planar-constrained hexagonal h-AlN with 8.33% of the cations replaced by Ca and 8.33% by Si, clamped to the wurtzite phase's (0001) plane at +2% biaxial strain, one quasi-random Al40Ca4Si4N48 cell
functional: r2SCAN+rVV10
effective coordination number of aluminum: 3.8
average bond length of Al: 1.873 angstrom
effective coordination number of calcium: 4.6
average bond length of Ca: 2.151 angstrom
effective coordination number of silicon: 4.1
average bond length of Si: 1.805 angstrom

gallium-doped Al<sub>0.75</sub>Sc<sub>0.25</sub>N, hexagonal BN-like polymorph with planarity enforced, 16.7% cation-site doping, clamped to the wurtzite phase's (0001) plane at -1% biaxial strain, one quasi-random Al28Sc12Ga8N48 cell
functional: r2SCAN+rVV10
effective coordination number of aluminum: 3.2
average bond length of Al: 1.813 angstrom
effective coordination number of gallium: 3.1
average bond length of Ga: 1.839 angstrom
effective coordination number of scandium: 4.1
average bond length of Sc: 2.018 angstrom

tetragonal P42/nmc HfO<sub>2</sub> with Al and Ta substituting 6.25% and 6.25% of the cations, respectively, clamped to the polar phase's (001) plane at -2% biaxial strain, in its own lowest orientation, one quasi-random Hf28Al2Ta2O64 cell
functional: r2SCAN+rVV10
remark: the tetragonal cell is distorted, and is tetragonal only on average
effective coordination number of aluminum: 4.0
average bond length of Al: 1.796 angstrom
effective coordination number of hafnium: 6.3
average bond length of Hf: 2.108 angstrom
effective coordination number of tantalum: 6.2
average bond length of Ta: 2.024 angstrom

zincblende Al<sub>0.75</sub>Sc<sub>0.25</sub>N with 6.25% Ge and 2.08% charge-compensating vacancies on the cation sublattice, stress-free, one quasi-random Al32Sc12Ge3N48 cell
functional: r2SCAN+rVV10
effective coordination number of aluminum: 4.0
average bond length of Al: 1.905 angstrom
effective coordination number of scandium: 3.9
average bond length of Sc: 2.064 angstrom
effective coordination number of germanium: 3.9
average bond length of Ge: 1.869 angstrom